Q: What does r2SCAN give for the lutetium tin nitride Lu4SnN3 (space group P6_3/mmc, #194)?
A: The incompressibility is 140 GPa.